Computed values

## Ga1 N1, complex formed by gallium-site aluminum and a gallium monovacancy, charge -2, spin 1/2, about C1 symmetry, nucleus: Ga with 4 N at 1.92 to 1.96 Å, 1.92 Å from the atom with the most spin
r²SCAN on HSE06 geometries results
remark: the isotropic part lacks core polarization; in a test radical the isotropic part was over 25% off the all-electron value
A_iso(⁶⁹Ga): -103 MHz
dipolar hyperfine coupling T(⁶⁹Ga) (A∥ = A_iso + 2T): 1.10 MHz

## single NO molecule on freestanding ML h-BN with one O-substituted nanopore (central N + 3 nearest neighbors removed, 6 edge atoms replaced), in its physisorption well on the way out
HSE06-D3(BJ) on r²SCAN+rVV10 geometries results
magnetic moment from the integrated net spin density: 1 Bohr magnetons
calculated E_gap(Γ) for a sheet supercell of 68 atoms: 2.78 eV

## pseudomorphic Ir on Ag(110), 3 monolayers
r²SCAN+rVV10 results
remark: two layers have merged into one denser, buckled layer
workfunction: 5.36 eV
shortest interfacial bond length to substrate Ag: 2.79 Å
mean Bader charge per first-layer atom: -0.12 e
magnitude of the Hirshfeld spin moment per top-layer atom: 0.00 Bohr magnetons
d-band center (εd) of the topmost layer relative to EF: -2.50 eV

## freestanding (101)-oriented tetragonal Hf₀.₅Zr₀.₅O₂ (P42/nmc) thin film with a thickness of 2 cation layers, indexed on a 3.6 × 3.6 × 5.2 Å cell, Hf and Zr in alternate planes, in-plane lattice relaxed, with areas as cut, bare
r²SCAN+rVV10 results
remark: not checked against measurements; the film left that phase as it relaxed, and what it became depends on the search
effective coordination number (ECN) in cation layer 1 from the surface, top and bottom averaged: 6.9

## substrate-free HfO₂ film with a thickness of 6 cation layers, cut parallel to the (001) plane of the polar Pca21 crystal, polar axis c, 1×2 cell, with 2 × (OH⁻ added on the positive face and H⁺ added on the negative face), doped with 2 Sm for Hf and 1 O vacancy per 52 Å² cell, dopants in the outermost cation layer at the polarization's negative face
LDA on r²SCAN+rVV10 geometries results
remark: the same calculation in r2SCAN+rVV10 missed its lab check; the doped film is only metastable with the dopants in the middle
segregation energy from the film's middle (negative if favorable): -0.366 eV per Sm

## Ga₂O₃ in the amorphous phase, O atom (bonded to 3 Ga; 2.21 Å from the defect) at an O vacancy (charge 0; the missing O was bonded to 3 Ga; nearest metals Ga at 1.4 Å, Ga at 1.5 Å, Ga at 2.3 Å, Ga at 3.2 Å and Ga at 3.6 Å)
DFT-r2SCAN results
remark: such values missed their lab check; a learned potential made the glass
C_Q (e²qQ/h) of ¹⁷O: 4.61 MHz
electric-field-gradient (EFG) asymmetry η: 0.14

## displacement of one H₂O from [Ni(H₂O)₆]²⁺(aq) by C₄H₄NO₂⁻(aq) to form [Ni(C₄H₄NO₂)(H₂O)₅]⁺(aq), ligand, in any protonation state: succinimidate
r²SCAN-D4/SMD//B3LYP-D4 with no outer waters results
remark: the same calculation in ωB97M-V/SMD missed its lab check; the method's mean absolute error on like measurements is 8.8 log units
binding constant expressed as log10 K at 25 °C: 12.1

## AlMe2Cl adsorbed on bare zinc-blende ZnS(110), coverage 0.82 per nm², intact
rev-vdW-DF2//r²SCAN+rVV10 results
remark: the same calculation in r2SCAN+rVV10 missed its lab check; counts from the monomer, though the vapour can be largely dimers
ΔE_ads (negative means binding): -1.37 eV